Computed values

| compound | space group | method | result |
|---|---|---|---|
| CuAgCdSiS2Te2 | C2 | HSE06 | mean distance from Cu to its 4 nearest neighbours 2.476 Å; mean distance from Ag to its 4 nearest neighbours 2.675 Å |
| Cu2ZnSnS2Se2 | C2 | r²SCAN | mean distance from Cu to its 4 nearest neighbours 2.355 Å |